DFT results

Compound & Symmetry & Case & Functional & Remark & Result \\
\hline
Mo$_{3}$TiS$_{7}$Se & P3m1, No. 156 & - & PBE+D3(BJ) & - & DOS near E$_{F}$ (about ±0.4 eV) 0.141 states/eV per atom \\
cupric oxide & Fm-3m, No. 225 & - & DFT-PBE & - & DOS near E$_{F}$ (about ±0.4 eV) 0.766 states/eV per atom \\
zinc telluride & Cmcm, No. 63 & on the lattice of MnTe & DFT-PBEsol & doubtful & DOS near E$_{F}$ (about ±0.4 eV) 0.247 states/eV per atom \\
Sn$_{2}$Ti$_{2}$S$_{5}$Se$_{3}$ & Pm, No. 6 & -2.4% uniaxial strain along [100] & rev-vdW-DF2 & - & DOS near E$_{F}$ (about ±0.4 eV) 0.297 states/eV per atom; elastic strain energy 4.007 meV per atom; uniaxial stress (+ tensile, − compressive) -2.300 GPa \\